First-principles data

r2SCAN+rVV10 predicts that ZnAg2Ba6 [Fmmm] has a Fermi-level density of states of 0.97 per eV per atom.

r2SCAN+rVV10 shifted to the HSE06 gap predicts that C15H13FO3S [P-1] has a n(589 nm) at 31° from c of 1.63, an index of refraction at 589 nm along a principal axis tilted 8° from a of 1.80 and a refractive index for 589 nm light polarised at an angle of 23° to the b-axis of 1.98.

r²SCAN gives Fe4TaZr5 [P4/mmm] a Fe spin moment magnitude (with SOC) of 1.57 Bohr magnetons.

r²SCAN gives Pd2V5Ti [P-4m2] a λ at the reflectance dip of 390 nm and a reflectivity at the dip wavelength of 52 %.

r2SCAN+rVV10 predicts that Fe2SeS [P4mm] has a pressure coefficient of the band gap dE_g/dP of -70.1 meV/GPa, a calculated band gap volume deformation potential of 1.79 eV, a calculated dE_g^dir/d ln V of 1.35 eV, a d(log moment)/d(log volume) of 0.20 and an incompressibility K of 25.5 GPa.

HSE predicts that C22H30CdCl2N10O6S2 [P-1] has a calculated energy band gap of 2.71 eV.

r²SCAN gives RbTaV2O8 [Pnma] a volume of 15.8 Å³ per atom.

r2SCAN+rVV10 predicts that Ge4Te2SeS [Fmm2] has an avg. Bader charge (Ge) of 0.57 e, an avg. Bader charge (Te) of -0.38 e, an avg. Bader charge (Se) of -0.69 e and an avg. Bader charge (S) of -0.85 e.

r2SCAN+rVV10 gives luzonite-type GaIn3As4 [P-43m] an electron effective mass for density of states calculations of 0.022 m_e, a conduction-band effective DOS at room temperature of 8.3e+16 cm⁻³, an energy separation to the next conduction band of 1.44 eV, a mh of 0.45 m_e, a valence-band density-of-states effective mass of 1.5 m_e and a NV (300 K) of 4.6e+19 cm⁻³.

r²SCAN gives ZnAg3 [I4/mmm] an Im ε_inter at ħω = 3 eV of 5.8 and an Im ε_inter at ħω = 5 eV of 3.7.

r²SCAN gives Ti4ScN6 [Cmcm] a Vzz(Sc) of 4.87 ×10²¹ V/m², a ηQ(Sc) of 0.57, a Sc NQCC (absolute value) of 25.9 MHz and a highest pure quadrupole resonance frequency of scandium of 5.36 MHz.

r²SCAN gives CoScB2 [Pnma] an occupation n_3d per Sc atom of 1.9, a centroid of the occupied Sc 3d PDOS (EF = 0) of -2.60 eV, an occupation n_3d per Co atom of 7.8, a centroid of the occupied Co 3d PDOS (EF = 0) of -2.14 eV, an occupation n_2p per B atom of 2.7 and a centroid of the occupied B 2p PDOS (EF = 0) of -4.24 eV.

r²SCAN gives ZnRhPuO6 [P-31c] a minimum rhodium–oxygen bond distance d_min of 2.01 Å, a minimum plutonium–oxygen bond distance d_min of 2.03 Å and a minimum zinc–oxygen bond distance d_min of 2.10 Å.

r²SCAN predicts that PdCo2Sc5 [I4/mcm] has a PDOS(EF) of scandium 3d orbitals per eV per atom of Sc of 0.73, a PDOS(EF) of cobalt 3d orbitals per eV per atom of Co of 0.46 and a PDOS(EF) of palladium 4d orbitals per eV per atom of Pd of 0.083.

r2SCAN+rVV10 gives FrLi2I3 [P-4m2] an effective mass of conduction electrons within the a–b plane of 0.31 m_e and a me* along c of 0.38 m_e.

r²SCAN gives In2PdBaGe [I4mm] a plasma frequency of 4.90 eV, a √⟨v_F²⟩ of 7.66 ×10⁵ m/s, a bulk resistivity × electron mean free path of 16.0 ×10⁻¹⁶ Ω m², a smallest intraband plasma frequency of 4.40 eV, a maximum plasma frequency of 5.13 eV and a ρ × λ (best axis) of 14.5 ×10⁻¹⁶ Ω m².

r2SCAN+rVV10 predicts that In3Te2Se [I4/mmm] has a width of the photon-energy range with hyperbolic dispersion of 0.00 eV and an avg. Im ε_inter for λ from 800 to 2500 nm of 6.3.

r2SCAN+rVV10 gives C15H9BF2O3 [P-1] an elastic stiffness constant C24 of -2.1 GPa, an elastic stiffness constant C25 of -2.5 GPa, an elastic stiffness constant C26 of 6.7 GPa, an elastic stiffness constant C34 of -0.6 GPa, an elastic stiffness constant C35 of -7.3 GPa and an elastic stiffness constant C36 of -0.9 GPa.

r2SCAN+rVV10 predicts that AuRbPo [Pmma] has an electron effective mass for density of states calculations of 0.57 m_e, a conduction-band effective DOS at room temperature of 1.1e+19 cm⁻³, an energy separation to the next conduction band of 0.37 eV, a mh of 0.32 m_e, a valence-band density-of-states effective mass of 0.98 m_e and a NV (300 K) of 2.4e+19 cm⁻³.

r2SCAN+U gives TlPuO(AsO4) [C2/c] an E_hull of 38 meV per atom and a theoretical density of 7.47 g/cc.

r²SCAN gives Ti5SbP2 [I4/mcm] a L* of 76, a CIELAB a* of 1, a CIELAB b* of 8 and a C* (CIELAB color) of 8.

HSE predicts that Li4RaN2 [I41/amd] has a calculated energy band gap of 1.01 eV.

r2SCAN+U+rVV10 gives MnZrF6·5H2O [C2] an E_hull of 0.0 meV per atom and a theoretical density of 2.74 g/cc.

HSE predicts that Au2CaSiTe4 [I222] has a calculated energy band gap of 1.04 eV.

HSE gives C12H14N2O3 [P-1] a calculated Eg (direct) of 2.77 eV and a calculated Eg^SOC of 2.74 eV.

r²SCAN predicts that SnMgLa [P6_3/mmc] has a λ at the reflectance dip of 480 nm and a reflectivity at the dip wavelength of 45 %.

r2SCAN+rVV10 gives Ti2IrTe6 [C2/m] a plasma frequency of 2.12 eV, a √⟨v_F²⟩ of 4.47 ×10⁵ m/s, a bulk resistivity × electron mean free path of 55.4 ×10⁻¹⁶ Ω m², a smallest intraband plasma frequency of 0.56 eV, a maximum plasma frequency of 3.48 eV and a ρ × λ (best axis) of 21.5 ×10⁻¹⁶ Ω m².

r²SCAN predicts that InPt2SrSb [P2_1/m] (remark: metallic, and in good metals electrons carry most of the heat) has a B/G of 4.37, a speed of longitudinal sound waves of 3.49 km/s, a transverse sound velocity of 1.46 km/s, a mean sound velocity vm of 1.65 km/s, a Debye temp. of 173 K and a minimum lattice thermal conductivity κ_min of 0.44 W/mK.

r2SCAN+rVV10 gives C16H14CuIN2S3 [P-1] an average Bader volume of N of 13.3 Å3, an average Bader volume of H of 6.3 Å3, an average Bader volume of Cu of 14.7 Å3, an average Bader volume of C of 10.4 Å3, an average Bader volume of S of 25.9 Å3 and an average Bader volume of I of 49.0 Å3.

r²SCAN predicts that Al9KO14 [P2_1/c] has an occupation n_3p per K atom of 5.9, a centroid of the occupied K 3p PDOS (E_VBM = 0) of -11.86 eV, an occupation n_3p per Al atom of 0.7, a centroid of the occupied Al 3p PDOS (E_VBM = 0) of -3.70 eV, an occupation n_2p per O atom of 5.2 and a centroid of the occupied O 2p PDOS (E_VBM = 0) of -2.69 eV.

r2SCAN+rVV10 gives NaLiPbSe2 [C2/m] an avg. Bader charge (Na) of 0.85 e, an avg. Bader charge (Li) of 0.87 e, an avg. Bader charge (Pb) of 0.87 e and an avg. Bader charge (Se) of -1.29 e.

r2SCAN+rVV10 gives C7H4BrN [P2_1/c] an occupation n_2p per C atom of 2.8, a centroid of the occupied C 2p PDOS (E_VBM = 0) of -4.32 eV, an occupation n_1s per H atom of 0.7, a centroid of the occupied H 1s PDOS (E_VBM = 0) of -5.22 eV, an occupation n_2p per N atom of 3.5 and a centroid of the occupied N 2p PDOS (E_VBM = 0) of -2.82 eV.